Q: What does r²SCAN give for Cu2AlBS4 (space group I-4)?
A: The highest lattice vibrational frequency is 634 1/cm, the highest longitudinal-optic mode frequency at the Brillouin zone centre is 631 1/cm, the average phonon frequency is 296 1/cm, the Debye temperature from the mean phonon frequency is 568 K, the width of the widest forbidden frequency range between phonon bands is 100 1/cm and the zero-point vibrational energy is 55.0 meV per atom.

Q: What does r2SCAN+U+rVV10 give for CoC2O4·2H2O (space group C2/c)?
A: The highest lattice vibrational frequency is 3608 1/cm, the highest longitudinal-optic mode frequency at the Brillouin zone centre is 3608 1/cm, the average phonon frequency is 914 1/cm, the Debye temperature from the mean phonon frequency is 1754 K, the width of the widest forbidden frequency range between phonon bands is 1677 1/cm and the zero-point vibrational energy is 170.0 meV per atom.

Task: estimate the r²SCAN result for Rb3K5H8 (space group R-3m).
Answer: highest lattice vibrational frequency 780 1/cm, highest longitudinal-optic mode frequency at the Brillouin zone centre 780 1/cm, average phonon frequency 334 1/cm, Debye temperature from the mean phonon frequency 641 K, width of the widest forbidden frequency range between phonon bands 298 1/cm and zero-point vibrational energy 62.1 meV per atom

Task: estimate the r²SCAN result for CuRuF7 (space group Imma).
Answer: highest lattice vibrational frequency 740 1/cm, highest longitudinal-optic mode frequency at the Brillouin zone centre 740 1/cm, average phonon frequency 298 1/cm, Debye temperature from the mean phonon frequency 571 K, width of the widest forbidden frequency range between phonon bands 87 1/cm and zero-point vibrational energy 55.4 meV per atom

Q: What does r2SCAN+U give for Cu2InCrO4 (space group P-3m1)?
A: The highest lattice vibrational frequency is 736 1/cm, the average phonon frequency is 340 1/cm, the Debye temperature from the mean phonon frequency is 653 K, the width of the widest forbidden frequency range between phonon bands is 63 1/cm, the zero-point vibrational energy is 63.3 meV per atom and the specific heat capacity at constant volume cV (T = 298 K) is 0.433 J/g·K.

Q: What does r2SCAN+rVV10 give for Cd(CH4N2S)2(SCN)2·2H2O (space group P-1)?
A: The highest lattice vibrational frequency is 3583 1/cm, the highest longitudinal-optic mode frequency at the Brillouin zone centre is 3571 1/cm, the average phonon frequency is 1000 1/cm, the Debye temperature from the mean phonon frequency is 1918 K, the width of the widest forbidden frequency range between phonon bands is 1232 1/cm and the zero-point vibrational energy is 185.9 meV per atom.

Task: estimate the r2SCAN+rVV10 result for TlTbSe2 (space group R-3m).
Answer: highest lattice vibrational frequency 199 1/cm, highest longitudinal-optic mode frequency at the Brillouin zone centre 199 1/cm, average phonon frequency 102 1/cm, Debye temperature from the mean phonon frequency 195 K, width of the widest forbidden frequency range between phonon bands 6 1/cm and zero-point vibrational energy 18.9 meV per atom

Q: What does r²SCAN give for β′-CuZn?
A: The highest lattice vibrational frequency is 234 1/cm, the average phonon frequency is 149 1/cm, the Debye temperature from the mean phonon frequency is 285 K, the width of the widest forbidden frequency range between phonon bands is 0 1/cm, the zero-point vibrational energy is 27.6 meV per atom and the specific heat capacity at constant volume cV (T = 298 K) is 0.369 J/g·K.
When CuZn (Pm-3m) is measured, the Debye temperature is 299 K.

Task: estimate the r2SCAN+rVV10 result for K4CdAs2 (space group R-3m).
Answer: highest lattice vibrational frequency 276 1/cm, highest longitudinal-optic mode frequency at the Brillouin zone centre 276 1/cm, average phonon frequency 103 1/cm, Debye temperature from the mean phonon frequency 198 K, width of the widest forbidden frequency range between phonon bands 53 1/cm and zero-point vibrational energy 19.2 meV per atom

Q: What does r2SCAN+U give for Li2NiW2O8 (space group P-1)?
A: The highest lattice vibrational frequency is 963 1/cm, the highest longitudinal-optic mode frequency at the Brillouin zone centre is 961 1/cm, the average phonon frequency is 399 1/cm, the Debye temperature from the mean phonon frequency is 766 K, the width of the widest forbidden frequency range between phonon bands is 15 1/cm and the zero-point vibrational energy is 74.2 meV per atom.

Task: estimate the r²SCAN result for Rb2Sr2(CO3)3 (space group I213).
Answer: highest lattice vibrational frequency 1521 1/cm, highest longitudinal-optic mode frequency at the Brillouin zone centre 1514 1/cm, average phonon frequency 481 1/cm, Debye temperature from the mean phonon frequency 923 K, width of the widest forbidden frequency range between phonon bands 423 1/cm and zero-point vibrational energy 89.5 meV per atom

Task: estimate the r2SCAN+rVV10 result for GaAlSbAs (space group R3m) (remark: may be too low, without LO-TO splitting).
Answer: highest lattice vibrational frequency 373 1/cm

Task: estimate the r2SCAN+rVV10 result for Ag2Ga2Te3Se (space group C2).
Answer: highest lattice vibrational frequency 242 1/cm, highest longitudinal-optic mode frequency at the Brillouin zone centre 242 1/cm, average phonon frequency 122 1/cm, Debye temperature from the mean phonon frequency 234 K, width of the widest forbidden frequency range between phonon bands 34 1/cm and zero-point vibrational energy 22.7 meV per atom

Task: estimate the r²SCAN result for ZnGaON (space group Pmc21).
Answer: highest lattice vibrational frequency 779 1/cm, highest longitudinal-optic mode frequency at the Brillouin zone centre 779 1/cm, average phonon frequency 365 1/cm, Debye temperature from the mean phonon frequency 700 K, width of the widest forbidden frequency range between phonon bands 13 1/cm and zero-point vibrational energy 67.9 meV per atom

Task: estimate the r2SCAN+U result for CaMnRuO6 (space group P312) (remark: may be too low, without LO-TO splitting).
Answer: highest lattice vibrational frequency 706 1/cm

Q: What does r2SCAN+rVV10 give for CoV2S6 (space group C2/m)?
A: The highest lattice vibrational frequency is 444 1/cm, the average phonon frequency is 264 1/cm, the Debye temperature from the mean phonon frequency is 506 K, the width of the widest forbidden frequency range between phonon bands is 0 1/cm, the zero-point vibrational energy is 49.0 meV per atom and the specific heat capacity at constant volume cV (T = 298 K) is 0.549 J/g·K.

Task: estimate the r2SCAN+U result for Sr2FeTaO6 (space group P21/c).
Answer: highest lattice vibrational frequency 838 1/cm, average phonon frequency 311 1/cm, Debye temperature from the mean phonon frequency 597 K, width of the widest forbidden frequency range between phonon bands 108 1/cm, zero-point vibrational energy 57.9 meV per atom and specific heat capacity at constant volume cV (T = 298 K) 0.397 J/g·K

Task: estimate the r²SCAN result for NdOsSi3 (space group I4mm).
Answer: highest lattice vibrational frequency 445 1/cm, average phonon frequency 216 1/cm, Debye temperature from the mean phonon frequency 415 K, width of the widest forbidden frequency range between phonon bands 49 1/cm, zero-point vibrational energy 40.3 meV per atom and specific heat capacity at constant volume cV (T = 298 K) 0.267 J/g·K

Q: What does r2SCAN+rVV10 give for K4Y3SbSe8 (space group R-3m)?
A: The highest lattice vibrational frequency is 229 1/cm, the highest longitudinal-optic mode frequency at the Brillouin zone centre is 229 1/cm, the average phonon frequency is 127 1/cm, the Debye temperature from the mean phonon frequency is 244 K, the width of the widest forbidden frequency range between phonon bands is 0 1/cm and the zero-point vibrational energy is 23.7 meV per atom.

Task: estimate the r2SCAN+U result for FeSiP3O11 (space group R-3c).
Answer: highest lattice vibrational frequency 1327 1/cm, highest longitudinal-optic mode frequency at the Brillouin zone centre 1327 1/cm, average phonon frequency 546 1/cm, Debye temperature from the mean phonon frequency 1047 K, width of the widest forbidden frequency range between phonon bands 94 1/cm and zero-point vibrational energy 101.5 meV per atom

Task: estimate the r2SCAN+U result for Ca2Mn3O8 (space group C2/m).
Answer: highest lattice vibrational frequency 722 1/cm, highest longitudinal-optic mode frequency at the Brillouin zone centre 715 1/cm, average phonon frequency 402 1/cm, Debye temperature from the mean phonon frequency 772 K, width of the widest forbidden frequency range between phonon bands 0 1/cm and zero-point vibrational energy 74.8 meV per atom

Q: What does r²SCAN give for AgSbF6 (space group R-3)?
A: The highest lattice vibrational frequency is 678 1/cm, the highest longitudinal-optic mode frequency at the Brillouin zone centre is 678 1/cm, the average phonon frequency is 268 1/cm, the Debye temperature from the mean phonon frequency is 513 K, the width of the widest forbidden frequency range between phonon bands is 241 1/cm and the zero-point vibrational energy is 49.8 meV per atom.

Task: estimate the r²SCAN result for CaRh2P2 (space group I4/mmm).
Answer: highest lattice vibrational frequency 409 1/cm, average phonon frequency 213 1/cm, Debye temperature from the mean phonon frequency 409 K, width of the widest forbidden frequency range between phonon bands 9 1/cm, zero-point vibrational energy 39.6 meV per atom and specific heat capacity at constant volume cV (T = 298 K) 0.368 J/g·K

Q: What does r²SCAN give for LaAuO3 (space group Pbcm)?
A: The highest lattice vibrational frequency is 682 1/cm, the highest longitudinal-optic mode frequency at the Brillouin zone centre is 682 1/cm, the average phonon frequency is 307 1/cm, the Debye temperature from the mean phonon frequency is 589 K, the width of the widest forbidden frequency range between phonon bands is 65 1/cm and the zero-point vibrational energy is 57.1 meV per atom.

Task: estimate the r2SCAN+U result for β-MnB4O7.
Answer: highest lattice vibrational frequency 1343 1/cm, highest longitudinal-optic mode frequency at the Brillouin zone centre 1343 1/cm, average phonon frequency 650 1/cm, Debye temperature from the mean phonon frequency 1246 K, width of the widest forbidden frequency range between phonon bands 0 1/cm and zero-point vibrational energy 120.8 meV per atom

Q: What does r2SCAN+rVV10 give for BaZnOTe (space group P63mc)?
A: The highest lattice vibrational frequency is 578 1/cm, the average phonon frequency is 175 1/cm, the Debye temperature from the mean phonon frequency is 335 K, the width of the widest forbidden frequency range between phonon bands is 154 1/cm, the zero-point vibrational energy is 32.5 meV per atom and the specific heat capacity at constant volume cV (T = 298 K) is 0.266 J/g·K.

Task: estimate the r²SCAN result for KBaB5O9 (space group P21/c).
Answer: highest lattice vibrational frequency 1493 1/cm, highest longitudinal-optic mode frequency at the Brillouin zone centre 1493 1/cm, average phonon frequency 606 1/cm, Debye temperature from the mean phonon frequency 1163 K, width of the widest forbidden frequency range between phonon bands 87 1/cm and zero-point vibrational energy 112.8 meV per atom

Task: estimate the r2SCAN+U result for Ba4NdMn3O12 (space group R-3m) (remark: may be too low, without LO-TO splitting).
Answer: highest lattice vibrational frequency 771 1/cm

Task: estimate the r²SCAN result for La4Al6O15 (space group C2/c).
Answer: highest lattice vibrational frequency 919 1/cm and highest longitudinal-optic mode frequency at the Brillouin zone centre 919 1/cm

Q: What does r2SCAN+rVV10 give for TlAlBr4 (space group P2/c)?
A: The highest lattice vibrational frequency is 425 1/cm and the highest longitudinal-optic mode frequency at the Brillouin zone centre is 425 1/cm.

Q: What does r2SCAN+rVV10 give for Te3SeO8 (space group P-1)?
A: The highest lattice vibrational frequency is 823 1/cm, the highest longitudinal-optic mode frequency at the Brillouin zone centre is 823 1/cm, the average phonon frequency is 335 1/cm, the Debye temperature from the mean phonon frequency is 642 K, the width of the widest forbidden frequency range between phonon bands is 77 1/cm and the zero-point vibrational energy is 62.3 meV per atom.

Q: What does r²SCAN give for type-II clathrate Ge?
A: The highest lattice vibrational frequency is 288 1/cm, the average phonon frequency is 189 1/cm, the Debye temperature from the mean phonon frequency is 362 K, the width of the widest forbidden frequency range between phonon bands is 8 1/cm, the zero-point vibrational energy is 35.1 meV per atom and the specific heat capacity at constant volume cV (T = 298 K) is 0.317 J/g·K.
Measurements on Ge (phase not stated) find a Debye temperature of 374 K (low temperature limit).